According to LDA, TiTaSb in I4/mmm has a density of states within about 0.2 eV of the Fermi level of 0.657 states/eV per atom.
According to optB86b-vdW, the (100) surface of MgMnP in P4/nmm (9.3 Å film) has a density of states within about 0.2 eV of the Fermi level of 0.642 states/eV per atom, a spin polarisation near the Fermi level of 2.50 % and a largest spin moment on one atom of 3.018 μB.
According to r2SCAN+SOC, the Hf<sub>2</sub>CuGe<sub>2</sub>(100) surface in C2/m, no. 12 (thickness t = 8.9 Å) has a density of states within about 0.2 eV of the Fermi level of 0.540 states/eV per atom.
At the v2-sregTM level, the VRh<sub>2</sub>(100) surface in Pnma, no. 62 (thickness t = 10.3 Å) shows a density of states within about 0.2 eV of the Fermi level of 1.006 states/eV per atom.
At the r2SCAN level, the PdAuSb<sub>2</sub>(10-10) surface in P-3m1, no. 164 (thickness t = 7.4 Å) shows a density of states within about 0.2 eV of the Fermi level of 0.479 states/eV per atom.
According to optB86b-vdW, a thin film exposing the (110) face of MgYPt<sub>2</sub> (roughly 7 Å in thickness, outermost Mg sites occupied by Cd) has a density of states within about 0.2 eV of the Fermi level of 0.273 states/eV per atom.
At the v2-sregTM level, the (10-10) surface of calcium-intercalated graphite (CaC<sub>6</sub>) (thickness t = 5.0 Å) (remark: doubtful) shows a density of states within about 0.2 eV of the Fermi level of 0.262 states/eV per atom.
According to HSE12, the ordered MgIn<sub>0.75</sub>Ga<sub>0.25</sub>(110) surface in P4/mmm, no. 123 (thickness t = 9.1 Å) has a density of states within about 0.2 eV of the Fermi level of 0.360 states/eV per atom.
According to rev-vdW-DF2, a nanosheet of VSn<sub>2</sub>Se<sub>6</sub> in P-31m, no. 162 (N = 2 layers) (remark: doubtful: the cells may differ in a second way, such as a distortion that only some of them made, so their differences needn't come from the stated change) has a density of states within about 0.2 eV of the Fermi level of 0.294 states/eV per atom.
At the PBEsol level, the (10-10) surface of Pd2Bi in P-62m (6.7 Å film) shows a density of states within about 0.2 eV of the Fermi level of 0.587 states/eV per atom.
At the r2SCAN+rVV10 level, the CaMgNi<sub>2</sub>In<sub>4</sub>(010) surface in Amm2, no. 38 (thickness t = 8.4 Å) shows a density of states within about 0.2 eV of the Fermi level of 0.552 states/eV per atom.
According to r2SCAN, the AgCuNiSn(10-10) surface in R-3m, no. 166 (thickness t = 3.8 Å) has a density of states within about 0.2 eV of the Fermi level of 0.498 states/eV per atom.
At the AM05 level, the (110) surface of Zr5Rh4Cu in P4/mmm (9.3 Å film) shows a density of states within about 0.2 eV of the Fermi level of 0.844 states/eV per atom.
According to GAM, the NiIn<sub>3</sub>(100) surface in P4<sub>2</sub>/mnm, no. 136 (thickness t = 6.8 Å) has a density of states within about 0.2 eV of the Fermi level of 0.681 states/eV per atom.
At the PBEsol level, the TiTa<sub>2</sub>(110) surface in I4/mmm, no. 139 (thickness t = 9.3 Å) shows a density of states within about 0.2 eV of the Fermi level of 1.484 states/eV per atom.
According to LDA, the HfPdZn<sub>2</sub>(110) surface in F-43m, no. 216 (thickness t = 8.9 Å) has a density of states within about 0.2 eV of the Fermi level of 0.676 states/eV per atom.